DFT results

According to HSE06, trigonal RbCsB2Br8 [P-3] has a calculated band gap of 6.0 eV. According to r2SCAN, orthorhombic ScAsO4 [Cmcm] has an electron mass (along a) of 0.62 m_e, an electron mass (along c) of 1.0 m_e and an electron mass (along b) of 1.1 m_e. At the r²SCAN+U level, monoclinic PuTl2O4 [C2/m] shows an energy above hull of 141 meV/atom and a density of 8.99 g/cm³. At the r2SCAN level, cubic LiSr2CN2Br3 [Fd-3m] shows a mean Bader basin volume (Li) of 4.0 Å³, a mean Bader basin volume (Sr) of 18.6 Å³, a mean Bader basin volume (C) of 6.5 Å³, a mean Bader basin volume (N) of 16.9 Å³ and a mean Bader basin volume (Br) of 38.1 Å³. According to HSE06, tetragonal NpKF8 [P4/nmm] has a calculated least direct gap of 3.42 eV, a calculated band gap with spin-orbit coupling of 2.65 eV and a calculated least direct gap with spin-orbit coupling of 2.65 eV. According to r2SCAN, orthorhombic Nb3Ti7 [Immm] has a plasma frequency of 3.11 eV, a rms Fermi velocity of 2.30 ×10⁵ m/s, a resistivity times mean free path of 12.8 ×10⁻¹⁶ Ω m², a lowest plasma frequency of 3.07 eV, a highest plasma frequency of 3.16 eV and a resistivity times mean free path along best axis of 11.8 ×10⁻¹⁶ Ω m². According to r²SCAN+rVV10, Cd2I3Br [Pmm2] has a formation energy of -0.7 eV/atom. According to r2SCAN, Ca3Er2UN6 [C2/m] has a distance to the next valence band of 0.01 eV.